{"compound": "dissociative (e,2e) reaction of gas-phase OCH2CF3 leading to neutral CF3CHO and the H⁺ ion", "system": "parent molecule: 2,2,2-trifluoroethoxyl radical", "method": "r²SCAN-D4//ωB97X-D3(BJ)", "remark": "not checked against measurements", "thermochemical onset at 0 K [eV]": 14.81}